Simulation summary

r²SCAN gives Ni6CoSb (P4/mmm) ((110)-plane biaxial strain: -0.5%) a DOS within ~0.2 eV of E_F of 0.920 states/eV per atom, a spin polarization near the Fermi level of -65.63 %, a maximum spin magnetic moment on a single atom of 2.076 μ_B, a strain energy E_s of 0.697 meV per atom and a mean biaxial stress (tension positive) of -1.690 GPa.

r2SCAN+D3(BJ) predicts that V2TeSe6 (P-31m) has a DOS within ~0.2 eV of E_F of 0.988 states/eV per atom, a spin polarization near the Fermi level of 84.92 % and a maximum spin magnetic moment on a single atom of 1.586 μ_B.

HSE gives Zr3AlO (Cmcm) a DOS within ~0.2 eV of E_F of 0.416 states/eV per atom.

GGA-PBEsol predicts that ZrCuN2 (P3m1) has a DOS within ~0.2 eV of E_F of 0.930 states/eV per atom, a Fermi velocity averaged over the Fermi surface of 2.481 10⁵ m/s, a Voigt–Reuss–Hill shear modulus of 70.86 GPa, a Young's modulus (Voigt–Reuss–Hill average) of 190.1 GPa, a C11 of 334.6 GPa and a C12 of 161.2 GPa.

GGA-PBEsol gives AlPbZnZr (Pmmm) ((001)-plane biaxial strain: -0.8%) a DOS within ~0.2 eV of E_F of 0.437 states/eV per atom, a strain energy E_s of 0.974 meV per atom and a mean biaxial stress (tension positive) of -0.902 GPa.

GGA-PBEsol predicts that CsNa2Bi (Pmmn) has a DOS within ~0.2 eV of E_F of 0.141 states/eV per atom, a Voigt–Reuss–Hill shear modulus of 6.22 GPa, a Young's modulus (Voigt–Reuss–Hill average) of 15.80 GPa, a ν_VRH of 0.271, a polycrystalline longitudinal elastic wave velocity v_l of 2.209 km s⁻¹ and an isotropic aggregate V_S of 1.239 km s⁻¹.

WC gives GaSb (Cmcm) a DOS within ~0.2 eV of E_F of 0.353 states/eV per atom and a Fermi velocity averaged over the Fermi surface of 10.82 10⁵ m/s.

r2SCAN+rVV10 gives BiIn5Cu2Ni2 (P3m1) a DOS within ~0.2 eV of E_F of 0.346 states/eV per atom.